Computed values

Rh2ZnIn2 (P4/mbm)
functional: DFT (PBEsol)
lowest zone-center optical phonon frequency (negative if imaginary): 65.18 cm-1

Ti2PdCu2 (P4/nmm)
functional: DFT (PBEsol)
lowest zone-center optical phonon frequency (negative if imaginary): 73.17 cm-1

PdAu4Ag4 (I4/mmm)
functional: PET-MAD-S 1.6 (machine-learned potential)
lowest zone-center optical phonon frequency (negative if imaginary): 69.39 cm-1

Ag2Au2AsF (Fdd2)
functional: SevenNet-l3i5 (machine-learned potential)
lowest zone-center optical phonon frequency (negative if imaginary): -124.8 cm-1

Ba2AgSi (R3m)
functional: DFT (PBEsol)
lowest zone-center optical phonon frequency (negative if imaginary): 61.02 cm-1

MnFe2Pt8 (C2/m)
functional: MACE-MPA-0 (machine-learned potential)
lowest zone-center optical phonon frequency (negative if imaginary): 71.35 cm-1

Ni5Si (P-62m)
functional: DFT (PBEsol)
lowest zone-center optical phonon frequency (negative if imaginary): 147.5 cm-1

Mg2MnSe3 (Imm2)
functional: DFT (PBEsol)
remark: not the ground state
lowest zone-center optical phonon frequency (negative if imaginary): 59.33 cm-1

ScRhCuSi2 (I-4m2)
functional: PET-OMAD-S (machine-learned potential)
lowest zone-center optical phonon frequency (negative if imaginary): 133.4 cm-1

RuNi2Al3 (P4/mmm)
functional: DFT (PBEsol)
lowest zone-center optical phonon frequency (negative if imaginary): 133.7 cm-1

ordered Ta0.5Nb0.5Ge2 (C2/m)
functional: DFT (PBEsol)
lowest zone-center optical phonon frequency (negative if imaginary): 132.9 cm-1

Rb2OsCl4Br2 (I4/mmm)
functional: DFT (PBEsol)
lowest zone-center optical phonon frequency (negative if imaginary): 31.37 cm-1

YNi2Ga (P63/mmc)
functional: DFT (PBEsol)
lowest zone-center optical phonon frequency (negative if imaginary): 79.12 cm-1

SrMg2PtSi (I4mm)
functional: PET-OMat-S (machine-learned potential)
lowest zone-center optical phonon frequency (negative if imaginary): 90.18 cm-1

Y2ScAlO6 (P21/c)
functional: MACE-MPA-0 (machine-learned potential)
lowest zone-center optical phonon frequency (negative if imaginary): 109.0 cm-1

Cd3Hg2STe4 (R3m)
functional: Stillinger-Weber (force field)
lowest zone-center optical phonon frequency (negative if imaginary): 26.75 cm-1

ordered Hf1.5Zr0.5Rh (P4/mmm)
functional: PET-OMAD-S (machine-learned potential)
lowest zone-center optical phonon frequency (negative if imaginary): 61.74 cm-1

WTaAs3 (C2/m)
functional: PET-OMat-S (machine-learned potential)
lowest zone-center optical phonon frequency (negative if imaginary): 83.28 cm-1

RuIr2Co2 (P-3m1)
functional: SevenNet-l3i5 (machine-learned potential)
lowest zone-center optical phonon frequency (negative if imaginary): 52.42 cm-1

MgZr3 (Pmmn)
functional: PET-OMAD-S (machine-learned potential)
lowest zone-center optical phonon frequency (negative if imaginary): 73.52 cm-1

La5InSe4 (I4/m)
functional: DFT (PBEsol)
lowest zone-center optical phonon frequency (negative if imaginary): 61.85 cm-1

Mg2ZrIr3 (Cmmm)
functional: PET-OMAD-S (machine-learned potential)
lowest zone-center optical phonon frequency (negative if imaginary): 79.12 cm-1

Ga2AlB2P5 (Cm)
functional: DFT (PBEsol)
lowest zone-center optical phonon frequency (negative if imaginary): 90.10 cm-1

RuAl12 (Im-3)
functional: PET-OMat-S (machine-learned potential)
lowest zone-center optical phonon frequency (negative if imaginary): 145.2 cm-1

Cu2ZnCl4 (I-42m)
functional: PET-OMat-S (machine-learned potential)
lowest zone-center optical phonon frequency (negative if imaginary): 43.75 cm-1

LaIrAs2 (R-3m)
functional: DFT (PBEsol)
lowest zone-center optical phonon frequency (negative if imaginary): 101.8 cm-1

V2MoGe6 (C222)
functional: DFT (PBEsol)
lowest zone-center optical phonon frequency (negative if imaginary): 112.0 cm-1

SnGe2Te6 (C2/c)
functional: PET-OMat-S (machine-learned potential)
lowest zone-center optical phonon frequency (negative if imaginary): 20.86 cm-1

Sc4AgCu (P4/mmm)
functional: PET-OMat-S (machine-learned potential)
lowest zone-center optical phonon frequency (negative if imaginary): 76.40 cm-1

ScZrBi (P4/nmm)
functional: MACE-MPA-0 (machine-learned potential)
lowest zone-center optical phonon frequency (negative if imaginary): 57.71 cm-1

Ti3N (R-3c)
functional: PET-MAD-S 1.6 (machine-learned potential)
lowest zone-center optical phonon frequency (negative if imaginary): 145.7 cm-1

Co7Pt3 (C2/m)
functional: DFT (r2SCAN)
lowest zone-center optical phonon frequency (negative if imaginary): 79.63 cm-1